First-principles data

| Crystal | Symmetry | Case | Functional | Remark | Surface energy [J/m2] | measured |
|---|---|---|---|---|---|---|
| Ca2ScO3 | Immm | (001) surface, 9.9 Å film | MS0 | doubtful: it includes the strain energy of another functional's geometry | 0.60 | - |
| monoclinic CaGa4 | C2/m, No. 12 | (010) face, 12.1 Å film | DFT-HSE06 | doubtful: it includes the strain energy of another functional's geometry | 0.93 | - |
| tetragonal Pt4PdNi5 | P4/mmm, No. 123 | (101) face, 10.6 Å film | DFT-HSE06 | doubtful: it includes the strain energy of another functional's geometry | 1.63 | - |
| monoclinic Zr2In | C2/m, No. 12 | (100) face, 11.5 Å film | HSE03 | doubtful: it includes the strain energy of another functional's geometry | 1.43 | - |
| Sr2Cu6As5 | I4/mmm | (101) surface, 4.1 Å film | r2SCAN+rVV10+SOC | doubtful: it includes the strain energy of another functional's geometry | 0.96 | - |
| Ti3W4 | R-3m | (0001) surface, 19.0 Å film | r2SCAN+SOC | - | 3.36 | - |
| tetragonal RuIr5Ga4 | P4/mmm, No. 123 | (101) face, 11.2 Å film | SevenNet-l3i5 (machine-learned potential) | - | 1.94 | - |
| SrMgHfPt2 | I-4m2 | (100) surface, 4.3 Å film | DFT (LDA) | doubtful: it includes the strain energy of another functional's geometry | 1.43 | - |
| tetragonal zinc selenide (ZnSe) | P4_2/mnm, No. 136 | (001) face, 12.0 Å film | PET-OMat-S+D3(BJ) (machine-learned potential) | - | 0.53 | ZnSe (F-43m): surface energy = 0.6 J/m² ((110) face, fracture energy, fracture experiments) |
| orthorhombic BaPtZn3 | Cmc2_1, No. 36 | (010) face, 18.0 Å film | HISS | doubtful: it includes the strain energy of another functional's geometry | 0.47 | - |
| cubic Co3Ni | Pm-3m, No. 221 | (111) face, 8.0 Å film | DFT-r2SCAN | - | 2.31 | - |
| rhombohedral CoCu6 | R-3m, No. 166 | (10-11) face, 10.8 Å film | DFT-r2SCAN | - | 1.86 | - |